Simulation summary

[hybrid DFT (HSE06)] MgO [Fm-3m], -1.5% biaxial strain in the (001) plane, other dimensions held: calculated bandgap energy = 6.73 eV; vs measured: unstrained MgO (Fm-3m): band gap 7.6 eV
[DFT (r2SCAN)] nickeline (nickel arsenide) [P6_3/mmc, no. 194], uniaxially strained by +1.5% along [0001]: calculated bandgap energy = 0.00 eV; vs measured: unstrained NiAs (niccolite, P63/mmc): band gap 0 eV (metallic, no gap)
[DFT-PBEsol] MgPt [P-6m2, no. 187]: calculated bandgap energy = 0.00 eV
[DFT-PBE] wurtzite AlN [P63mc], +3% uniaxial strain along [11-20]: calculated bandgap energy = 3.84 eV; vs measured: unstrained AlN (wurtzite, P63mc): band gap 6.2 eV (300 K, direct)
[GFN1-xTB (tight binding)] B2NAs [P-4m2, no. 115], uniaxially strained by +3% along [110]: calculated bandgap energy = 1.80 eV
[HSE06@PBE] ordered Mg0.5Zn0.5S0.5Se0.5 [P3m1, no. 156], at a pressure of 1.5 GPa: calculated bandgap energy = 2.81 eV
[DFT-PBEsol] KZnP [P6_3/mmc, no. 194]: calculated bandgap energy = 0.94 eV
[HSE06@PBE] sphalerite-type cadmium telluride, biaxially strained by +1.5% in the (001) plane: calculated bandgap energy = 1.32 eV; vs measured: unstrained CdTe (F-43m): band gap 1.56 eV (0 K)